{"formula": "gaseous GeH", "xc": "ωB97M-V//PBE0-D3(BJ)", "ground-state spin multiplicity": 2}
{"formula": "Cl interstitial in an amorphous Ga-Zn mixed oxide (Ga:Zn = 1:5 by moles of metal)", "case": "at a site where it relaxes in charge state -1 to a chloride ion with Cl–Zn bond lengths of 2.33, 2.46 and 2.58 Å, Fermi level at the CBM, relative to ½Cl2", "xc": "HISS", "remark": "a learned potential made the glass; not checked against measurements; one site in one model; includes a lasting rearrangement of the glass", "formation energy (charge -1) [eV]": -1.49}
{"formula": "amorphous In-Ga-Zn oxide (In:Ga:Zn = 3:1:2)", "case": "O atom (of a hydroxyl; neighbours In at 2.16 Å (which has 6 O), In at 2.17 Å (6 O), Zn at 2.25 Å (5 O); H at 0.981 Å; 0.98 Å from the defect) at interstitial H (charge -1; as a hydroxyl; nearest metals Zn at 2.2 Å, In at 2.5 Å, In at 2.7 Å, Ga at 3.3 Å and Ga at 3.3 Å)", "xc": "r2SCAN", "remark": "not checked against measurements; a learned potential made the glass; the structure isn't a minimum in HSE06; it may ionize in a larger cell; metals trap two of the electrons, and in HSE06 such forms are almost never as stable as charge +1; includes a lasting rearrangement of the glass; without the cell's charged background, about 0.2 eV higher per unit of positive charge; with the core hole its sign may differ", "initial-state O 1s binding-energy shift (relative to its element's mean in the defect-free film) [eV]": 0.98, "initial-state O 1s binding-energy shift (relative to the same atom without the defect) [eV]": 1.65}
{"formula": "amorphous Al2O3 surface bearing 7.2 OH groups per nm²", "case": "reaction O-H* + InCp → O-In* + CpH (InCp = (cyclopentadienyl)indium), 1.11 nm² of surface per supercell", "xc": "optB88-vdW//r2SCAN+rVV10", "remark": "r2SCAN+rVV10 missed its lab check on barriers; one patch of a glass that a learned potential made; the slab has a lower form", "transition-state energy (relative to the separated reactants) [eV]": -0.28}